DFT results

## HfS4Sn (space group P2/m)
DFT-HSE06 results
calculated electronic band gap of a single layer: 1.20 eV

## rocksalt burnt lime (space group Fm-3m), Li in an interstitial position
DFT-HSE06 results
(0/+1) level relative to the valence band maximum: 5.27 eV
(0/+1) level's depth below the conduction band minimum: 0.04 eV

## AtRhTe (space group C2/m)
DFT-HSE06 results
calculated electronic band gap of a single layer: 1.25 eV

## bixbyite diindium trioxide (space group Ia-3), pair made of In-site Ti and In-site Zn
DFT-HSE06 results
remark: the host may rearrange around Ti_In–Zn_In(+2)
total spin moment for q = +2: 2 Bohr magnetons

## 4H-carborundum, pair made of C-site O and N in an interstitial position
DFT-r2SCAN results
remark: O_C–N_i(+1) can rearrange into a lower defect; O_C–N_i can rearrange into a lower defect; N_i can rearrange into a lower defect
complex binding energy (O_C (q = +2) + N_i (q = -1) ⇌ (O_C–N_i) (q = +1), isolated defects minus complex): 2.90 eV

## CaP2Pd2 (space group I4/mmm), isolated Mn solute atom
DFT-r2SCAN results
remark: it replaces Pd
solution energy referenced to the solute chemical potential at saturation: 0.29 eV
volume change ΔV: 0.3 Å³ per solute atom
impurity magnetic moment: 3.5 Bohr magnetons

## NiFeO(PO4) (space group Pnma), (010) surface, ending in half a plane of Ni over O
r²SCAN+U results
local magnetic moment of the topmost Ni atoms: 1.62 Bohr magnetons
local magnetic moment of the topmost Fe atoms: 3.84 Bohr magnetons

## clinopyroxene magnesium metagermanate (1 1 0) (space group C2/c), top layer O, then Mg
DFT-r2SCAN results
shift of the outer O atoms toward the vacuum, relative to the slab midplane: 0.05 angstrom

## disilicon dinitride oxide (Si2N2O) (space group Cmc2_1), pair made of N-site C and a N vacancy
PBE0 results
remark: C_N–v_N(0) can rearrange into a lower defect; C_N–v_N can rearrange into a lower defect; v_N can rearrange into a lower defect
complex binding energy (C_N (q = -1) + V_N (q = +1) ⇌ (C_N–V_N) (q = 0), isolated defects minus complex): 1.35 eV

## monoclinic zirconium(IV) oxide (space group P2_1/c), pair made of Zr-site La and H in an interstitial position
DFT-HSE06 results
metastable (−1/0) level relative to the valence band maximum: 5.07 eV
metastable (−1/0) level's depth below the conduction band minimum: 0.14 eV
metastable (−2/−1) level relative to the valence band maximum: 3.21 eV
metastable (−2/−1) level's depth below the conduction band minimum: 2.00 eV

## YI3 (space group R-3), (10-17) surface, ending in I over I and Y
r²SCAN+rVV10 results
half the trace of the surface stress tensor (tensile positive): 0.0 N/m

## BaO16V8 (0 0 1) (space group P-1), top layer half a plane of O, then Ba
DFT-r2SCAN results
work function φ: 3.71 eV